Simulation summary

| Crystal | Symmetry | Case | Functional | Result |
|---|---|---|---|---|
| (101)-oriented Hf2Au surface | I4/mmm | terminated by a half-occupied layer of Au over Hf | DFT (r2SCAN) | displacement of surface gold atoms away from the middle of the slab -0.14 angstrom |
| galena (PbS) | Fm-3m | (210) surface, ending in half a plane of PbS over PbS | r2SCAN+rVV10 | displacement of surface lead atoms away from the middle of the slab -0.14 angstrom; displacement of surface sulfur atoms away from the middle of the slab -0.20 angstrom |
| cobaltite (cobalt sulfarsenide) | - | (010)-oriented surface, terminated by S over Co | DFT (r2SCAN) | displacement of surface sulfur atoms away from the middle of the slab -0.05 angstrom |
| orthorhombic Sb2Se3 | Pnma | (100) surface, ending in Se over Sb | r2SCAN+rVV10 | displacement of surface selenium atoms away from the middle of the slab 0.09 angstrom |
| (10-11)-oriented TmCd2 surface | P6/mmm | terminated by Cd over Tm | DFT (r2SCAN) | displacement of surface cadmium atoms away from the middle of the slab -0.15 angstrom |
| (10-10)-oriented CsScCl3 surface | P63/mmc | terminated by CsCl over 2 Cl | r2SCAN+rVV10 | displacement of surface chlorine atoms away from the middle of the slab 0.03 angstrom; displacement of surface cesium atoms away from the middle of the slab -0.23 angstrom |
| (110)-oriented Na2LiBe2F7 surface | P-421m | terminated by a half-occupied layer of Li over 2 F | DFT (r2SCAN) | displacement of surface lithium atoms away from the middle of the slab -0.50 angstrom |
| (110)-oriented MgAg2In surface | Fm-3m | terminated by MgAg2In over MgAg2In | DFT (r2SCAN) | displacement of surface silver atoms away from the middle of the slab -0.02 angstrom; displacement of surface magnesium atoms away from the middle of the slab 0.04 angstrom; displacement of surface indium atoms away from the middle of the slab 0.22 angstrom |